{"formula": "GaN", "case": "defect pair of magnesium replacing gallium and a fluorine interstitial defect (Mg_{Ga}–F_{i}), charge 0, Cs symmetry, local vibrational mode: the 4th highest of 6, shared by the defect's F and Mg, in a phonon gap", "xc": "r2SCAN", "kinetic energy distribution (KED) fraction for the Mg atom in the defect": 0.41, "fractional contribution to the kinetic energy of the mode from one nitrogen atom located 1.50 Å from the defect fluorine": 0.30, "kinetic energy distribution (KED) fraction for the F atom in the defect": 0.13, "fractional contribution to the kinetic energy of the mode from one nitrogen atom located 2.02 Å from the defect magnesium": 0.04, "tilt of the defect Mg atom's oscillation direction away from the c-axis [deg]": 8}